{"compound": "cleavage of the In–O bond of the indium silicate cluster model In(OH)2(H2O)-OSi(OH)3 by HF2⁻ in water", "system": "3 added explicit waters, c(etchant) = 1 mol/L, via initial addition of the new group to the metal", "method": "PBE0-D3(BJ)/SMD//B3LYP-D4", "remark": "this method missed its lab check; includes the metal's uptake of water; the metal may hold too few waters; forms with a further bridge, which can be much lower, were left out", "G(reactant complex) − G(separated reactants) at 25 °C [kJ/mol]": -41.2, "G(TS1) − G(separated reactants) for In–F formation at 25 °C [kJ/mol]": -13.4, "free energy of intermediate 1 (bond not yet cleaved, new ligand other than water bound to the metal) at 25 °C with respect to the separated reactants [kJ/mol]": -54.8, "ΔG_TS2 relative to the free reactants (In-F bond forming, T = 25 °C) [kJ/mol]": -18.5, "ΔG(IM2) relative to isolated reactants (bond unbroken, new metal-bound group other than H₂O, T = 25 °C) [kJ/mol]": -55.1, "Gibbs free energy change at 25 °C from the separated reactants to the third transition state (2 H transfers) [kJ/mol]": -41.1}
{"compound": "4H-SiC", "space_group": "P63mc", "system": "vanadium (V, which isn't a vacancy) on Si's site next to a vacancy of C, 4H polytype, charge 0, spin 1/2, on the hexagonal site of C and the hexagonal site of Si, about Cs symmetry, nucleus: Si with 4 C at 1.87 to 1.89 Å, 5.17 Å from the atom with the most spin, mean of 2 alike", "method": "PBEsol on HSE06 geometries", "remark": "the isotropic part lacks core polarization", "²⁹Si Fermi contact term [MHz]": 6.54, "²⁹Si anisotropic HFCC A_aniso (A∥ = A_iso + 2A_aniso) [MHz]": 0.42}
{"compound": "atomic H adsorbed on Al/Ni-terminated NiAl(110) precovered with 1.2 iPr-amd per nm²", "system": "1.64 nm² cell, iPr-amd: N,N'-diisopropylacetamidinate", "method": "rev-vdW-DF2", "shortest H-Ni distance (adsorbate H, surface Ni) [Å]": 1.70}
{"compound": "AlSb (F-43m) with Zn on 3.12% of the Al sites (5.4×10²⁰ cm⁻³)", "system": "periodic array of neutral dopants, at the undoped r2SCAN+rVV10 lattice, no spin-orbit coupling", "method": "TASK on r²SCAN geometries", "remark": "not checked against measurements", "free-hole count per dopant": 1}
{"compound": "Si2CN4", "space_group": "Aea2, no. 41", "system": "point defect Be_Si, each chemical potential set to the energy per atom of the pure element", "method": "HSE06", "remark": "not checked against measurements", "midgap formation energy [eV]": 1.65, "most stable charge state with the Fermi level at midgap [e]": -2, "formation energy at the VBM for charge state +1 [eV]": 4.32, "formation energy at the VBM for charge state 0 [eV]": 4.75, "formation energy at the VBM for charge state -1 [eV]": 5.73, "formation energy at the VBM for charge state -2 [eV]": 7.44}
{"compound": "aqueous cleavage of the Si-Si bond of Si(OH)F-Si on an edge of a ten-atom silicon cage capped with H, as on a (100) face (a cluster model of silicon), by water (helped by NH3)", "system": "extra explicit waters: 3, etchant: 1 M, mechanism: associative", "method": "LC-ωPBE-D3(BJ)/SMD//B3LYP-D4", "remark": "this method missed its lab check", "Gibbs energy of activation at 25 °C taken as the largest increase from the reactants or any preceding minimum [kJ/mol]": 47.8, "log10 of the pseudo-first-order Eyring rate constant per bond in s⁻¹ at 25 °C and 1 mol/L etchant": 4.4}
{"compound": "zircon-type HfSiO4", "system": "La_Hf-N_O pair, charge 0, Cs symmetry, atom: the defect's N, with 1 Si, 1 Hf and 1 La as neighbours", "method": "r2SCAN", "maximum eigenvalue of the atom's 3×3 on-site Hessian block (all other atoms frozen) [eV/Å²]": 29.2, "middle eigenvalue of the on-site force-constant matrix with all other atoms held fixed [eV/Å²]": 8.20, "smallest eigenvalue of the on-site force-constant matrix with all other atoms held fixed [eV/Å²]": 3.52}
{"compound": "Mo atom dissolved interstitially in amorphous La2Si2O7", "system": "averaged over the lowest-energy site in each cell", "method": "PBEsol on r²SCAN geometries", "remark": "not checked against measurements; a learned potential made the glass", "(5+/4+) defect level above the top of the valence band [eV]": 1.90, "(4+/3+) defect level above the top of the valence band [eV]": 2.60, "(3+/2+) defect level above the top of the valence band [eV]": 3.04, "(2+/+) defect level above the top of the valence band [eV]": 3.18, "(+/0) defect level above the top of the valence band [eV]": 3.42}
{"compound": "amorphous In-Ga mixed oxide with a molar In-to-Ga ratio of 1:1", "system": "In atom (bonded to 5 O at 2.04 to 2.25 Å), undefected host, quenched structure no. 8", "method": "LAK on r²SCAN geometries", "remark": "such values missed their lab check, which had only other elements; a learned potential made the glass", "¹¹⁵In nuclear quadrupole coupling constant (C_Q) [MHz]": 372}
{"compound": "(-111) surface of monoclinic HfO2, hydroxylated with 2.3 terminal and 2.3 bridging OH groups per nm², after exchange of OH for F at 3.1 per nm²", "system": "recoil ejection of HfF from the surface, centre-of-mass kick of 22.6 eV on HfF along the outward normal, anchored by 5 Hf-O and 1 Hf-F bonds, Hf 1.85 Å under the highest atom, 1.31 nm² cell, 0 K, one trajectory, fragment defined as the kicked atoms plus attached ligands, excluding any that came off", "method": "r²SCAN molecular dynamics", "remark": "may be off, as the trajectory didn't conserve energy well", "rise of the departing fragment at 11.8 fs [Å]": 0.55, "rise of the departing fragment at 22.3 fs [Å]": 1.01, "rise of the departing fragment at 35.8 fs [Å]": 1.55, "rise of the departing fragment at 49.3 fs [Å]": 2.03, "rise of the departing fragment at 65.8 fs [Å]": 2.53, "rise of the departing fragment at 86.8 fs [Å]": 3.03}
{"compound": "initially bare MgO(100), after replacing 5.7 O per nm² by 2 Br each", "system": "A = 1.41 nm² per surface cell", "method": "RPBE//r²SCAN+rVV10", "remark": "a rebuilt layer, which a real surface needn't reach", "change in vacuum level on surface modification, aligned to the potential in the slab interior [eV]": 2.33}
{"compound": "alpha-GaN", "system": "Sn_Ga-H_i pair, spin state with total moment 0 μB for defect charge +2 and 1 μB for defect charge +1, metastable form of the defect at charge +2", "method": "r2SCAN", "remark": "one charge is never the lowest (negative U); the pair isn't bound at some charges; from an extrapolated curve; such values missed their lab check", "energy released on relaxing charge state +1 from the equilibrium geometry of charge state +2 to its own [eV]": 1.60}
{"compound": "RuSi", "space_group": "Pm-3m, no. 221", "system": "unsupported (100) film with a thickness of 3.06 nm, made, 21-layer slab, Si-terminated on both sides", "method": "PBEsol on rescaled r²SCAN geometries", "remark": "not checked against measurements", "per-atom excess energy E_exc vs. bulk (0 K, extra atoms vs. diamond Si) [eV/atom]": 0.110, "nominal-area surface energy γ (0 K, excess atoms at the chemical potential of bulk Si in the diamond structure) [J/m^2]": 2.19}
{"compound": "gaseous MoO2H(iPr-amd)", "system": "name: (N,N'-diisopropylacetamidinato)hydridodioxomolybdenum", "method": "G0W0@ωB97X-D3(BJ)//ωB97X-D3(BJ)", "remark": "not checked against measurements", "IE of occupied level 13, numbered from the top with degenerate levels merged [eV]": 13.6, "IE of occupied level 14, numbered from the top with degenerate levels merged [eV]": 13.7, "IE of occupied level 15, numbered from the top with degenerate levels merged [eV]": 13.8, "IE of occupied level 16, numbered from the top with degenerate levels merged [eV]": 13.8, "IE of occupied level 17, numbered from the top with degenerate levels merged [eV]": 14.7, "IE of occupied level 18, numbered from the top with degenerate levels merged [eV]": 15.4}
{"compound": "AlTiN2", "space_group": "I41/amd, no. 141", "system": "B bound to the Ti vacancy", "method": "r²SCAN+rVV10 on rescaled r²SCAN geometries", "remark": "not checked against measurements; the lone vacancy reconstructs, with one Al atom moved from its own site to a site of Ti", "log10 of the vacancy concentration per host atom required to trap 50% of the B at 100 °C": -55.9, "log10 of the vacancy concentration per host atom required to trap 50% of the B at 400 °C": -31.0, "log10 of the vacancy concentration per host atom required to trap 50% of the B at 800 °C": -19.5}
{"compound": "bilayer of GaSe-type GaInSe2 (Se-Ga-In-Se from the bottom) on SnSe2 sliding from AbC AccA to AbC BaaB stacking", "system": "stacking written from the bottom layer up, anion sites capitalized, lattice mismatch fully accommodated by strain", "method": "rev-vdW-DF2", "remark": "not checked against measurements; sensitive to the choice of valence shells", "interlayer binding energy (in AbC AccA stacking) [meV/Å²]": 16.59, "ΔEs per unit cell, starting from AbC AccA stacking [meV per unit cell]": 19.53, "sliding energy barrier per unit area out of AbC AccA stacking [meV Å⁻²]": 1.505, "sliding barrier per unit cell out of AbC BaaB stacking [meV per unit cell]": 15.39, "max. interlayer shear stress leaving AbC AccA stacking [MPa]": 309}